- a free-standing (011) film of 8 cation layers cut from monoclinic (P21/c) Hf0.5Zr0.5O2, Hf and Zr in alternate planes, with 3 × (O added as a peroxide) on each face per 38 Å² cell: r2SCAN+rVV10 (remark: not checked against measurements) surface excess stress parallel to the cell edge of length 5.11 Å (positive values indicate tension) -1.64 N/m, surface stress in the in-plane direction orthogonal to the 5.11 Å edge of the surface cell (positive values tensile) 0.99 N/m, magnitude of the surface shear stress along the 5.11 Å cell edge 0.55 N/m